Simulation summary

H_i defect in amorphous In-Al-Zn oxide, cation ratio In:Al:Zn = 3:1:2, In–H–Zn bridge in charge state -1, In–H 1.75 Å, H–Zn 2.07 Å, min. H···O separation 2.39 Å by r2SCAN (remark: a learned potential made the glass; this method's wavenumbers just missed their lab check) -> highest harmonic vibrational frequency of H 1711 cm-1, net Bader charge of H -0.36 e
H_i defect in amorphous Al-Sn-Zn oxide, cation ratio Al:Sn:Zn = 1:2:4, charge state -1, H bonded to two Zn atoms (1.66 and 1.73 Å), closest O 2.58 Å away from H by r2SCAN (remark: a learned potential made the glass; this method's wavenumbers just missed their lab check) -> highest harmonic vibrational frequency of H 1630 cm-1, net Bader charge of H -0.46 e